DFT results

[r2SCAN+rVV10] Rb2EuMgBi2 (space group P-4m2, #115): theoretical band-gap energy = 0.17 eV
[DFT (r2SCAN)] BaMgAsF (space group P4/nmm, #129): V_zz at the F nucleus = 0.22 ×10²¹ V/m², EFG asymmetry parameter η at the F site = 0.00
[DFT (r2SCAN)] Y3Ru4Ga4 (space group I-43m, #217): imaginary part of the interband dielectric function at 0.5 eV = 71, imaginary part of the interband dielectric function at 0.75 eV = 54, imaginary part of the interband dielectric function at 1 eV = 48, imaginary part of the interband dielectric function at 1.25 eV = 35, imaginary part of the interband dielectric function at 1.5 eV = 21, imaginary part of the interband dielectric function at 2 eV = 14
[r2SCAN+rVV10] Ba3Au4Bi2 (space group C2/m, #12): reflectance at 450 nm = 40 %, reflectance at 550 nm = 51 %, reflectance at 633 nm = 47 %, reflectance at 650 nm = 46 %
[DFT (r2SCAN)] BaAg2Al2 (space group I4/mmm): formation energy = -0.22 eV per atom
[r2SCAN+rVV10] C14H9BrOS (space group P2_1, #4): energy separation between the two highest valence bands = 0.00 eV
[DFT (r2SCAN)] Fr3RuH7 (space group Fmm2, #42): nearest-neighbour Ru–H distance = 1.64 Å, nearest-neighbour Fr–H distance = 2.97 Å
[DFT (r2SCAN)] Ca2AlRhO6 (space group C2/m, #12): product of resistivity and electron mean free path along the least favourable axis = 35.5 ×10⁻¹⁶ Ω m², transport spin polarisation = -100 %
[DFT (r2SCAN)] Ca3LaPt4 (space group P4/mmm, #123): average QTAIM charge of Ca = 1.38 e, average QTAIM charge of La = 1.53 e, average QTAIM charge of Pt = -1.41 e
[DFT (r2SCAN)] Y5RhZn4 (space group P4/mmm): reflectance at 450 nm = 46 %, reflectance at 550 nm = 45 %, reflectance at 633 nm = 49 %, reflectance at 650 nm = 50 %
[DFT (r2SCAN)] EuBiO2F (space group P21/m): size of the spin moment per europium atom with spin-orbit interaction included = 6.41 μ_B, total spin mag. moment incl. SO coupling = 6.62 μB per formula unit
[DFT (r2SCAN)] Li5CuS3 (space group C2/c, #15): average QTAIM charge of Li = 0.88 e, average QTAIM charge of Cu = 0.40 e, average QTAIM charge of S = -1.59 e